Simulation summary

* m-hafnium oxide, substitutional palladium impurity at the hafnium site, charge +2, spin 1, about C1 symmetry, nucleus: Hf with 7 O at 2.02 to 2.28 Å, 4.11 Å from the atom with the most spin: r2SCAN on HSE06 geometries (remark: hardly checked against measurements for such a metal; the isotropic part lacks core polarization) isotropic component of the ¹⁷⁷Hf hyperfine tensor -9.27 MHz, ¹⁷⁷Hf anisotropic hyperfine parameter b (A∥ = a + 2b) -0.28 MHz